{"compound": "C7H6BrN3O4S2", "space_group": "P1, No. 1", "method": "rVV10", "remark": "doubtful: the cell isn't fully relaxed", "bulk modulus B0 [GPa]": 21}
{"compound": "intermetallic Ru4NiAl5", "space_group": "C2/m, No. 12", "system": "uniaxial strain ε = -1.5% along [010]", "method": "r2SCAN+rVV10", "density of states within about 0.2 eV of the Fermi energy [states/eV per atom]": 0.438, "E_strain [meV per atom]": 2.964, "σ_uniaxial (tensile > 0) [GPa]": -4.904}
{"compound": "Tl2VSCl5", "space_group": "I4mm, No. 107", "system": "+2% biaxial strain parallel to (001)", "method": "DFT (PBEsol)", "computed band gap [eV]": 0.60}
{"compound": "SnPd2Te3Se3", "space_group": "P3m1, No. 156", "method": "r2SCAN-L", "density of states within about 0.2 eV of the Fermi energy [states/eV per atom]": 0.488}
{"compound": "KRhBr6 (potassium rhodium bromide)", "space_group": "R-3, No. 148", "method": "DFT (PBEsol)", "ΔHf [eV/atom]": -0.74}
{"compound": "Mg2Pb2SnSe5 (magnesium lead tin selenide)", "space_group": "I4/mmm, No. 139", "system": "external pressure of 4 GPa", "method": "DFT (r2SCAN)", "a-axis lattice constant [Å]": 4.113, "lattice parameter c [Å]": 28.65, "ρ_calc [g cm⁻³]": 6.692, "mean nearest-neighbour distance [Å]": 2.742}
{"compound": "Si2CN4", "space_group": "Aea2", "system": "+1% uniaxial strain along [010]", "method": "hybrid DFT (HSE06)", "computed band gap [eV]": 5.78}
{"compound": "NbSTe", "space_group": "Cm, No. 8", "system": "external pressure of 3 GPa", "method": "SOGGA", "computed band gap [eV]": 0.00}
{"compound": "γ-magnesium hydride", "method": "DFT (r2SCAN)", "conduction-band effective mass [m_0]": 0.53}
{"compound": "intermetallic CoRu3Ni3", "space_group": "Imm2, No. 44", "method": "DFT (PBEsol)", "density of states within about 0.2 eV of the Fermi energy [states/eV per atom]": 1.392, "spin polarization near EF [%]": -15.06, "maximum spin magnetic moment on a single atom [μB]": 1.361}
{"compound": "lithium aluminum selenide (LiAlSe2)", "space_group": "I-42d, No. 122", "system": "uniaxial strain ε = -2.4% along [100]", "method": "hybrid DFT (HSE06)", "lattice parameter c [Å]": 10.91, "ρ_calc [g cm⁻³]": 3.471, "mean nearest-neighbour distance [Å]": 2.428, "shortest Li–X distance (X in the first shell) [Å]": 2.539, "longest Li bond length in the first coordination shell [Å]": 2.540, "average transverse strain [%]": 0.812}
{"compound": "A15 Cr3Ge", "method": "DFT-LDA", "density of states within about 0.2 eV of the Fermi energy [states/eV per atom]": 0.754}
{"compound": "In2TaNbO8 (indium tantalum niobium oxide)", "space_group": "P2, No. 3", "system": "+2.4% biaxial strain parallel to (010)", "method": "GLLB-SC", "computed band gap [eV]": 5.72}
{"compound": "LaHg2Tl", "space_group": "Fm-3m", "method": "BLYP", "volume [Å³ per atom]": 29.9}
{"compound": "intermetallic Ca3YPt4", "space_group": "I4/mmm, No. 139", "system": "uniaxial strain ε = +0.75% along [001]", "method": "optB88-vdW", "density of states within about 0.2 eV of the Fermi energy [states/eV per atom]": 0.311}
{"compound": "Ga7AlN4P4", "space_group": "P3m1", "method": "DFT (r2SCAN)", "a-axis lattice constant [Å]": 3.524, "lattice parameter c [Å]": 23.22, "ρ_calc [g cm⁻³]": 4.620, "mean nearest-neighbour distance [Å]": 2.085, "shortest Ga–X distance (X in the first shell) [Å]": 1.942, "longest Ga bond length in the first coordination shell [Å]": 2.355}